First-principles data

At the r2SCAN+rVV10 level, the reaction N-SiH2(NEt2)* + N2H4 → N-SiH2(NHNH2)* + HNEt2 (co-reactant's ligand exchange; following N-H* + SiH2(NEt2)2 → N-SiH2(NEt2)* + HNEt2; the grafted Si is bonded to one NH of the surface) on β-Si$_3$N$_4$(0001) terminated with 6.0 NH$_2$ and 6.0 NH groups per nm² (cell area 1.50 nm²) shows a slab HOMO energy vs. vacuum after reaction (any gas-phase product removed) of -4.55 eV, a vacuum-aligned lowest empty level of the slab after reaction and purge of any gaseous product of -0.69 eV and a change in outward dipole moment per cell from the pre-reaction to the post-reaction surface (any gaseous product removed) of -0.16 e Å.
According to r2SCAN, the F-vacancy pair (F$_{O}$–V$_{La}$) in rhombohedral lanthanum aluminate (in the q = -2 charge state) (remark: such values missed their lab check) has a mean initial-state O 1s binding energy shift of 4 atoms at 2.5 Å from the defect centre, relative to the pristine crystal of -0.33 eV, a mean initial-state O 1s binding energy shift of 2 atoms at 3.0 Å from the defect centre, relative to the pristine crystal of -0.43 eV, an initial-state O 1s core-level binding energy shift relative to the pristine crystal, averaged over 4 atoms at 3.5 Å from the defect center (lower value of 2 inequivalent site types at that distance) of -0.52 eV and an initial-state O 1s core-level binding energy shift relative to the pristine crystal, averaged over 4 atoms at 3.5 Å from the defect center (higher value of 2 inequivalent site types at that distance) of -0.16 eV.
At the RPBE level, Ge substituting for Al at the Σ3 (112)[1-10] symmetric tilt grain boundary in RhAl with the CsCl structure (solute coverage of one atom per 0.87 nm²) (remark: not checked against measurements) shows an E$_{seg}$,min (from a substitutional site in bulk RhAl, negative if bound) of -0.50 eV.
According to r2SCAN, Bi on Ru's site in amorphous Ru37Ta37N26 (mean over sites) (remark: not checked against measurements; a learned potential made the glass; only 2 sites gave a value) has an E$_{sub}$ with μ_Bi and μ_Ru set to the bulk elements of 1.93 eV.